DFT-r2SCAN predicts that an interstitial carbon impurity at the (113) twin interface in C54 TiSi2 (1.4 solute atoms per nm², with a the shortest axis and c the longest) (remark: not checked against measurements) has a segregation energy from the same sort of site in bulk TiSi2 (negative if bound) (most stable site) of -1.82 eV.